compound & system & functional & remark & energy difference from the polar Pca2_1 film, E − E$_{film}$(Pca2_1) [meV per formula unit] \\
\hline
tetragonal (P42/nmc) HfO2 with Al on 12.5% of the cation sites and compensating vacancies on 3.12% of the O sites & clamped to the polar phase's (001) plane at -2% biaxial strain, in its own lowest orientation, one quasi-random Hf28Al4O62 cell & PBEsol & the same calculation in r2SCAN+rVV10 missed its lab check; a more distorted form of the stress-free polar phase is lower; the tetragonal cell is distorted, and is tetragonal only on average & -53.9 \\
antipolar Pbca phase of ZrO$_2$ with Ba substituted on 6.25% of the cation sites and 3.12% of the O sites vacant for charge compensation & clamped to the polar phase's (001) plane at -2% biaxial strain, in its own lowest orientation, one quasi-random Zr30Ba2O62 cell & LDA & not checked against measurements & -48.6 \\
Ti-doped Pbcn Hf$_{0.5}$Zr$_{0.5}$O$_2$ (12.5 cat.% Ti) & clamped to the polar phase's (111) plane at +2% biaxial strain, in its own lowest orientation, one quasi-random Hf14Zr14Ti4O64 cell & HSE06 on r²SCAN+rVV10 geometries & not checked against measurements & -11.8 \\
monoclinic ZrO$_2$ (P21/c) alloyed with Ce at 6.25% of the metal sites & clamped to the polar phase's (001) plane at +3% biaxial strain, in its own lowest orientation, one quasi-random Zr30Ce2O64 cell & HSE06 on r²SCAN+rVV10 geometries & not checked against measurements & -116.1 \\
polar orthorhombic (Pca21) HfO$_2$ with Sr on 6.25% of the cation sites and compensating vacancies on 3.12% of the O sites & clamped to the polar phase's (111) plane at 0% biaxial strain, in its own lowest orientation, one quasi-random Hf30Sr2O62 cell & LDA & not checked against measurements & 0.0 \\
polar orthorhombic (Pca21) Hf$_{0.5}$Zr$_{0.5}$O$_2$ with Er on 6.25% of the cation sites and compensating vacancies on 1.56% of the O sites & clamped to the polar phase's (001) plane at +2% biaxial strain, in its own lowest orientation, one quasi-random Hf15Zr15Er2O63 cell & PBEsol & not checked against measurements & -13.6 \\
Ba-doped m-Hf$_{0.5}$Zr$_{0.5}$O$_2$ (P21/c), 3.12 cat% Ba, with 1.56% compensating O vacancies & clamped to the polar phase's (001) plane at 0% biaxial strain, in its own lowest orientation, one quasi-random Zr16Hf15BaO63 cell & r²SCAN & not checked against measurements & -32.2 \\
monoclinic (P21/c) ZrO2 with Ga on 12.5% of the cation sites and compensating vacancies on 3.12% of the O sites & clamped to the polar phase's (111) plane at 0% biaxial strain, in its own lowest orientation, one quasi-random Zr28Ga4O62 cell & r²SCAN+rVV10 & not checked against measurements; the polar phase is strongly distorted; the monoclinic phase is strongly distorted & 32.5 \\
Hf$_{0.5}$Zr$_{0.5}$O$_2$ in the polar orthorhombic Pca2_1 phase & clamped to the polar phase's (101) plane at -2% biaxial strain, in its own lowest orientation, one quasi-random Hf16Zr16O64 cell & LDA & not checked against measurements & 0.0 \\
defective monoclinic Hf$_{0.5}$Zr$_{0.5}$O$_2$ (P21/c) containing non-charge-compensated O vacancies, 3.12% of O sites & clamped to the polar phase's (111) plane at 0% biaxial strain, in its own lowest orientation, one quasi-random Hf16Zr16O62 cell & LDA & not checked against measurements; the monoclinic phase is strongly distorted & 65.4 \\
polar orthorhombic (Pca21) HfO$_2$ with La on 6.25% of the cation sites and compensating vacancies on 1.56% of the O sites & clamped to the polar phase's (111) plane at +2% biaxial strain, in its own lowest orientation, one quasi-random Hf30La2O63 cell & PBEsol & not checked against measurements & 0.0 \\
P42/nmc-phase Hf$_{0.5}$Zr$_{0.5}$O$_2$ whose cation sites are 3.12% Zn and whose O sites are 1.56% vacant, the vacancies compensating the dopant & clamped to the polar phase's (001) plane at 0% biaxial strain, in its own lowest orientation, one quasi-random Zr16Hf15ZnO63 cell & HSE06 on r²SCAN+rVV10 geometries & the same calculation in r2SCAN+rVV10 missed its lab check & 38.6 \\
polar orthorhombic (Pca21) ZrO2 with Er on 6.25% of the cation sites and compensating vacancies on 1.56% of the O sites & clamped to the polar phase's (001) plane at -2% biaxial strain, in its own lowest orientation, one quasi-random Zr30Er2O63 cell & LDA & not checked against measurements & -25.3 \\
P42/nmc-phase HfO$_2$ whose cation sites are 6.25% Er and whose O sites are 1.56% vacant, the vacancies compensating the dopant & clamped to the polar phase's (001) plane at 0% biaxial strain, in its own lowest orientation, one quasi-random Hf30Er2O63 cell & LDA & the same calculation in r2SCAN+rVV10 missed its lab check; the tetragonal cell is distorted, and is tetragonal only on average & 40.5 \\
tetragonal (P42/nmc) HfO2 with Al on 6.25% of the cation sites and Nb on 6.25% of the cation sites & clamped to the polar phase's (001) plane at 0% biaxial strain, in its own lowest orientation, one quasi-random Hf28Al2Nb2O64 cell & HSE06 on r²SCAN+rVV10 geometries & the same calculation in r2SCAN+rVV10 missed its lab check; the tetragonal cell is distorted, and is tetragonal only on average & 22.7 \\
antipolar orthorhombic (Pbca) ZrO2 with Lu on 6.25% of the cation sites and compensating vacancies on 1.56% of the O sites & clamped to the polar phase's (001) plane at +2% biaxial strain, in its own lowest orientation, one quasi-random Zr30Lu2O63 cell & HSE06 on r²SCAN+rVV10 geometries & not checked against measurements & -9.5 \\